formula; system; functional; remark; Bader charge of Si (ground state) [e]; Bader charge of Si (with the core hole, counting its charge) [e]
dried non-crystalline SiO₂ with strained, surface-exposed Si and free OH at an areal density of 1.4 nm⁻²; "surface Si atom (bonded to 3 O, and to C of the adsorbate; 1.4 Å below the adsorbate-free surface's top heavy atom) beside reacted AlEt3 (split into C4H10Al (on O) and C2H5 (on Si)), coverage 0.69 per nm²"; r2SCAN on r2SCAN+rVV10 geometries; "one small patch, and a learned potential made the glass; the surface is metastable, as it has a lower form; other products may be lower"; 3.12; 3.00